First-principles data

a heterostructure of monolayer SnS₂ on polar monolayer CuGaP₂Se₆ (cells: √3×√3 on 1×1, rotation: 30°, strained to fit: polar layer, its dipole: away from SnS₂, its contact side: without Cu) was studied in r2SCAN+rVV10 (remark: not checked against measurements), where its calculated band-gap energy equals 0.91 eV.
wurtzite-type GaN with lithium substituted on 8.33% and titanium on 16.7% of the cation sites (no applied stress, one quasirandom Ga₃₆Ti₈Li₄N₄₈ supercell, lowest-energy route found for polarity inversion of 48 f.u., path unconstrained) was studied in HSE06 on r2SCAN+rVV10 geometries, where its calculated band-gap energy (at the transition state) equals 2.29 eV.
wurtzite-type GaN with magnesium substituted on 16.7% and titanium on 16.7% of the cation sites ((0001) film, 0% biaxial strain, one Ga₃₂Mg₈Ti₈N₄₈ SQS) was studied in DFT-LDA (remark: the same calculation in HSE06 missed its lab check), where its calculated band-gap energy (counting any defect levels) equals 1.54 eV.
polar orthorhombic (Pca21) Hf₀.₅Zr₀.₅O₂ (Hf₁₆Zr₁₆O₆₄ SQS supercell, one configuration, matched to the polar phase's (011) plane at -3% biaxial strain, own lowest-energy orientation) was studied in r2SCAN+rVV10 (remark: not checked against measurements), where its calculated band-gap energy equals 4.51 eV.
BaTiO₃ perovskite (1 Zn_Ti + 1 O vacancy per 8 f.u.) (most stable ordering identified (Cm), optimized at zero stress) was studied in HSE06 on r2SCAN+rVV10 geometries (remark: not checked against measurements), where its calculated band-gap energy equals 3.40 eV.
Within r2SCAN+rVV10, zinc-blende-type ZnO alloyed with Li and Al at cation fractions of 8.33% and 8.33%, respectively (cell and ions relaxed to zero stress, single Zn₄₀Li₄Al₄O₄₈ SQS cell) (remark: the same calculation in HSE06 missed its lab check) is found to have a calculated band-gap energy (counting any defect levels) of 1.35 eV.